Calculated properties

Crystal, Symmetry, Case, observed, Method, Remark, "Calculated direct gap Eg,dir [eV]"
BaSrIn2O5, Cc, "+1.5% uniaxial strain along [100], other dimensions held", -, HSE06@PBE, -, 2.157
InGaAlP3, P3m1, -3% biaxial strain in the (0001) plane, -, GW (G0W0 from PBEsol), -, 1.797
3C-silicon carbide, F-43m, -1% biaxial strain in the (111) plane, "unstrained SiC (cubic, F-43m): smallest direct gap 6.0 eV (300 K)", GFN1-xTB (tight binding), -, 3.798
PbZnS2, R3m, -, -, HSE06@PBE, -, 2.306
Sc3AlN4, R-3m, +0.75% biaxial strain in the (10-10) plane, -, optB86b-vdW, -, 1.451
Al3InP4, P-43m, -, -, GW (G0W0 from PBE), -, 2.295
cubic silver oxide, Pn-3m, -, band gap 1.46 eV, HSE, -, 1.199
In2AlAs3, P3m1, -, -, PBE0@PBE, -, 1.503
ScSbSe2Te, -, atomically thin sheet, -, HSE, -, 1.784
zinc-blende AlP, F-43m, -, "smallest direct gap 3.63 eV (zincblende, 4 K, optical)", PBE+D3(BJ), -, 3.338
cubic zinc sulfide, -, -1.2% biaxial strain in the (001) plane, "unstrained ZnS (sphalerite, F-43m): band gap 3.7 eV (0 K)", r²SCAN, -, 2.527
marcasite-type FeSe2, Pnnm, +3% uniaxial strain along [001], -, DFT-LDA, doubtful, 0.941